CrGeO$_4$ (I4$_1$md); HSE06; computed least direct gap: 1.25 eV; density: 5.63 g/cm³
AgAsO$_3$ (R$\bar{3}$); r²SCANh; computed least direct gap: 1.98 eV; density: 6.49 g/cm³
SbAsTe2I2 (Cm); HSE06; computed least direct gap: 1.40 eV
MnPa$_2$O$_6$ (P4$_2$/mnm); r²SCAN+U; computed least direct gap: 2.64 eV
LuBiF$_6$ (P$\bar{6}$); r²SCAN; computed least direct gap: 6.21 eV
rhombohedral BiFeO3 (R3c); HSE06; computed least direct gap: 3.43 eV
Cu$_2$CdO$_2$ (P4$_1$2$_1$2); HSE06; computed least direct gap: 1.30 eV; density: 6.35 g/cm³; energy above competing phases: 27 meV/atom
alpha-CaCr$_2$O$_4$; r²SCAN+rVV10; computed least direct gap: 2.83 eV